According to PBE+D3, MgAu2Al [P63/mmc] has a D(E) averaged from about 0.2 eV below to about 0.2 eV above E$_{F}$ of 0.219 states/eV per atom.
According to DFT (PBEsol), WCrSi4 [Cmmm] (remark: doubtful) has a D(E) averaged from about 0.2 eV below to about 0.2 eV above E$_{F}$ of 0.119 states/eV per atom.
At the DFT (PBE) level, a (001) slab of manganese ditelluride [Pa-3] (6.7 Å film) (remark: doubtful) shows a D(E) averaged from about 0.2 eV below to about 0.2 eV above E$_{F}$ of 0.646 states/eV per atom and a spin polarization near the Fermi level of 6.19 %.
At the rSCAN level, CaBe2Ge2 [P4/nmm] shows a D(E) averaged from about 0.2 eV below to about 0.2 eV above E$_{F}$ of 0.150 states/eV per atom.